First-principles data

a-Si₃N₄ slab terminated by NH₂ (4.3 nm⁻²) and NH (4.3 nm⁻²), octylphosphonic acid adsorbed, cell footprint 2.33 nm²
functional: transition-state theory on rev-vdW-DF2//r2SCAN+rVV10
remark: not checked against measurements; one patch of a glass that a learned potential made; the slab has a lower form
activation energy for molecular desorption from the Arrhenius equation at 250 °C: 1.72 eV
log10 of the molecular desorption rate constant in s⁻¹ at 150 °C: 1.5
log10 of the molecular desorption rate constant in s⁻¹ at 250 °C: 5.4
log10 of the molecular desorption rate constant in s⁻¹ at 350 °C: 8.1
log10 of the molecular desorption rate constant in s⁻¹ at 450 °C: 10.0

Ru(0001), with a quarter layer of O in hcp hollows (2×2), MoOCl4 adsorbed, 1.01 nm² cell
functional: transition-state theory on optB88-vdW//r2SCAN+rVV10
remark: not checked against measurements
activation energy for molecular desorption from the Arrhenius equation at 250 °C: 2.86 eV
log10 of the molecular desorption rate constant in s⁻¹ at 150 °C: -16.1
log10 of the molecular desorption rate constant in s⁻¹ at 250 °C: -9.5
log10 of the molecular desorption rate constant in s⁻¹ at 350 °C: -5.1
log10 of the molecular desorption rate constant in s⁻¹ at 450 °C: -2.0